Relaxed structures from a DFT study of Cd on Si's site in SiC (P63mc); 4H polytype, on the Si site with 4 C at 1.88 to 1.89 Å

They can include metastable forms, forms that only their symmetry keeps from distorting, and reference structures, such as a clean host or a free molecule. Many lattices were held, and may come from another functional. Learned potentials proposed many of the starting structures, and made any amorphous part.

A supercell with the defect (80 C, 1 Cd and 79 Si atoms, charge -2), relaxed in r2SCAN:
160
Lattice="-6.1558 10.6622 0 7.6948 -2.6655 -10.0772 -12.3116 -5.3311 0" pbc="T T T"
Si -3.076 -5.331 -10.076
Si -3.075 5.348 -10.076
Cd -6.151 0.003 -10.044
C -6.153 -5.327 -8.189
C -3.074 -5.329 -8.185
C -7.695 -2.664 -8.192
C -4.616 -2.661 -8.188
C -1.541 -2.663 -8.189
C 1.536 -2.667 -8.187
C 4.617 -2.663 -8.191
C -9.233 -0.001 -8.194
C -3.076 0.001 -8.184
C 0.005 -0.001 -8.185
C 3.076 -0.004 -8.187
C -10.77 2.666 -8.191
C -7.692 2.664 -8.189
C -4.616 2.665 -8.187
C -1.539 2.665 -8.187
C 1.539 2.665 -8.193
C -6.158 5.328 -8.191
C -3.08 5.336 -8.186
C -0.005 5.33 -8.189
C -6.154 0 -7.89
Si -4.615 -6.218 -7.562
Si -3.086 -3.55 -7.559
Si -0.007 -3.558 -7.562
Si -6.155 -3.541 -7.563
Si -1.544 -0.883 -7.559
Si 1.539 -0.889 -7.555
Si 4.62 -0.886 -7.56
Si -9.224 1.771 -7.564
Si -3.084 1.774 -7.557
Si 0.001 1.778 -7.559
Si 3.085 1.782 -7.566
Si -7.697 4.433 -7.559
Si -4.62 4.435 -7.563
Si -1.542 4.441 -7.559
Si 1.546 4.446 -7.566
Si -3.078 7.11 -7.557
Si 0.001 7.11 -7.561
Si -7.69 -0.885 -7.524
Si -4.622 -0.884 -7.519
Si -6.156 1.771 -7.52
C -7.693 -6.218 -5.669
C -9.237 -3.554 -5.672
C -3.079 -3.557 -5.659
C -6.156 -3.544 -5.665
C -10.775 -0.89 -5.672
C -1.533 -0.888 -5.659
C 1.539 -0.89 -5.665
C -12.312 1.778 -5.67
C -9.227 1.773 -5.666
C -3.08 1.777 -5.654
C -0.001 1.777 -5.662
C -10.773 4.443 -5.668
C -7.7 4.444 -5.66
C -4.621 4.445 -5.669
C -1.543 4.443 -5.666
C -6.163 7.105 -5.671
C -3.078 7.111 -5.667
C -7.724 -0.904 -5.623
C -4.587 -0.902 -5.619
C -6.156 1.81 -5.62
Si -6.156 0.001 -5.058
Si -9.231 -5.326 -5.046
Si -6.156 -5.321 -5.046
Si -10.77 -2.663 -5.041
Si -7.701 -2.667 -5.026
Si -4.613 -2.666 -5.024
Si -1.541 -2.667 -5.038
Si -9.239 -0.004 -5.026
Si -3.071 -0.002 -5.022
Si 0.004 0 -5.034
Si -13.849 2.668 -5.025
Si -10.766 2.661 -5.046
Si -7.694 2.67 -5.024
Si -4.618 2.672 -5.024
Si -1.541 2.668 -5.034
Si -9.237 5.33 -5.036
Si -6.16 5.329 -5.04
Si -3.085 5.332 -5.045
Si 0.005 5.33 -5.047
Si -4.623 7.992 -5.045
C -9.232 -5.319 -3.176
C -10.77 -2.664 -3.155
C -12.299 -0.004 -3.176
C -6.156 -0.002 -3.152
C -10.761 2.658 -3.174
C -12.311 5.345 -3.174
C -6.161 5.327 -3.151
C -3.091 5.324 -3.175
C -7.7 7.995 -3.15
C -4.632 7.987 -3.176
C -7.696 -2.671 -3.141
C -4.618 -2.668 -3.139
C -9.237 0.002 -3.14
C -3.07 0.005 -3.136
C 0.004 0 -3.145
C -13.85 2.666 -3.143
C -7.697 2.666 -3.139
C -4.612 2.665 -3.139
C -1.535 2.669 -3.145
C -9.239 5.328 -3.145
Si -7.693 -4.451 -2.52
Si -10.764 -4.441 -2.513
Si -12.304 -1.771 -2.513
Si -9.233 -1.777 -2.515
Si -6.158 -1.778 -2.517
Si -3.08 -1.775 -2.514
Si -13.851 0.859 -2.521
Si -10.777 0.893 -2.52
Si -7.694 0.886 -2.517
Si -4.619 0.886 -2.517
Si -1.532 0.893 -2.509
Si -9.235 3.549 -2.507
Si -15.416 3.567 -2.522
Si -12.283 3.57 -2.521
Si -6.154 3.551 -2.515
Si -3.077 3.556 -2.508
Si -10.777 6.219 -2.507
Si -7.698 6.217 -2.517
Si -4.614 6.22 -2.525
Si -6.157 8.88 -2.513
C -13.854 0.632 -0.724
C -15.613 3.677 -0.725
C -12.08 3.687 -0.723
C -10.781 -4.411 -0.62
C -12.286 -1.799 -0.62
C -9.231 -1.775 -0.621
C -6.162 -1.778 -0.621
C -10.773 0.892 -0.627
C -7.691 0.887 -0.62
C -4.626 0.874 -0.621
C -1.537 0.893 -0.618
C -9.185 3.55 -0.615
C -3.099 3.514 -0.617
C -6.141 3.551 -0.621
C -13.849 6.214 -0.627
C -7.695 6.22 -0.623
C -4.617 6.218 -0.632
C -10.751 6.263 -0.615
C -9.242 8.899 -0.621
C -6.204 8.88 -0.621
Si -13.844 -2.659 -0.004
Si -7.698 -2.677 -0.005
Si -12.324 -0.016 -0.018
Si -9.241 0.006 -0.004
Si -6.162 -0.008 0
Si -3.076 0.006 -0.002
Si 0.004 0 -0.005
Si -4.618 2.647 0
Si -10.754 2.687 -0.014
Si -7.674 2.666 0.001
Si -15.411 5.326 -0.018
Si -12.284 5.334 -0.015
Si -9.233 5.33 -0.002
Si -6.148 5.334 -0.007
Si -3.068 5.307 -0.019
Si -7.714 7.999 -0.001
Si -4.633 8.015 -0.021
